Computed values

With r2SCAN+rVV10, we obtain for the reaction Ga(CH3)3(g) → Ga(CH3)2* + CH3* (dissociative adsorption; Ga(CH3)2 goes to the N atom and CH3 to the In atom) at two bonded surface atoms (bare In and bare N) on adsorbate-free InN(10-10) (lateral cell area of 1.61 nm²) a Ga-N distance at the transition state (a bond that the reaction forms) of 2.02 Å, a C-In distance at the transition state (a bond that the reaction forms) of 2.81 Å, a Ga-C distance at the transition state (a bond that the reaction breaks) of 2.07 Å and a lower bound on the transition state's imaginary frequency of 45 cm-1.
With r2SCAN+rVV10, we obtain for the reaction GaCl(g) + NH2* → NH(GaHCl)* (insertion in a surface bond) at a surface Ga atom on otherwise hydrogen-covered GaN(0001) surface (75% H coverage of the top-layer atoms, H bonded to a neighbouring Ga, lateral cell area 1.05 nm²) (remark: the surface rearranged as it relaxed) a Ga-N distance at the transition state (a bond that the reaction forms) of 1.90 Å, a Ga-H distance at the transition state (a bond that the reaction forms) of 1.71 Å, a N-H distance at the transition state (a bond that the reaction breaks) of 1.56 Å and a lower bound on the transition state's imaginary frequency of 1400 cm-1.